## Ba2Ge3Mg6 in P31m, No. 157, Vac_Mg^{×} (10-fold site), 33-atom cell, from the pure elements
r2SCAN+rVV10 results
formation energy: 1.26 eV

## InPS2Se2 in C2, No. 5
PET-MAD-S 1.6 (machine-learned potential) results
shear modulus (Hill average): 11.46 GPa
Young's modulus (Hill average): 28.97 GPa
Poisson's ratio (Hill average): 0.264
longitudinal speed of sound in a polycrystal: 3.078 km/s
transverse speed of sound in a polycrystal: 1.743 km/s
elastic Debye temperature: 192.4 K

## CGe4SiSn4 in P1, No. 1
r2SCAN meta-GGA results
formation energy: 0.21 eV per atom

## Pt12ScSn3 in P4/mmm, No. 123, H_i^{×}, 32-atom cell, from the pure elements
PET-MAD-S 1.6 (machine-learned potential) results
formation energy: 0.69 eV